DFT results

- SrZrPd4Si4 (strontium zirconium palladium silicide) [P4mm]: rev-vdW-DF2 computed band gap 0.00 eV
- C15 HfW2 [Fd-3m], uniaxial [111] strain of +2%: PBE density of states within about 0.2 eV of the Fermi energy 0.431 states/eV per atom, strain energy per atom 5.981 meV per atom, σ_uniaxial (tensile > 0) 5.336 GPa
- Hf3SnS8 (hafnium tin sulfide) [P-3m1], ε_biax = +3% in the (0001) plane: SevenNet-l3i5+D3(BJ) (machine-learned potential) strain energy per atom 18.53 meV per atom, avg. in-plane stress (+ = tension) 4.343 GPa
- Al4PN3 [P-43m]: PBEsol volume per atom 12.6 A^3/atom
- Sb3AgSn [Cm]: PBEsol volume per atom 24.3 A^3/atom
- GaSbBN3 [P3m1]: LDA (remark: doubtful) density of states within about 0.4 eV of the Fermi energy 0.295 states/eV per atom
- ordered Ta0.5Nb0.5Si0.75Ge0.25 [Pm]: optB88-vdW (remark: doubtful: it includes the strain energy of another functional's geometry) ΔHf -0.16 eV/atom
- γ-CuI [F-43m]: GFN1-xTB (tight binding) directionally averaged hole effective mass (harmonic mean) 0.829 m_e; vs lab value: hole mass = 1.4 m_e (from emission band temperature shift, exciton-electron collision emission)